According to r2SCAN, MgRh6As4 in P-6m2 has an energy below which phonons contribute half of the electrical resistivity at 77 K of 13 meV. According to r2SCAN, Sn3PdRh2Y3 in P-62m has an energy below which phonons contribute half of the electrical resistivity at 77 K of 10 meV. At the PBEsol + SOC level, TaTiB2 in Amm2 shows an energy below which phonons contribute half of the electrical resistivity at 77 K of 20 meV. At the r2SCAN level, YRu4Sn6 in I-42m shows an energy below which phonons contribute half of the electrical resistivity at 77 K of 10 meV. According to r2SCAN, hexagonal close-packed Os has an energy below which phonons contribute half of the electrical resistivity at 77 K of 19 meV. According to r2SCAN, In3Pt2 in P-3m1 has an energy below which phonons contribute half of the electrical resistivity at 77 K of 8.4 meV. At the r2SCAN level, Y2BiSb in R-3m shows an energy below which phonons contribute half of the electrical resistivity at 77 K of 18 meV. At the PBEsol + SOC level, WV4Ta in F-43m shows an energy below which phonons contribute half of the electrical resistivity at 77 K of 16 meV.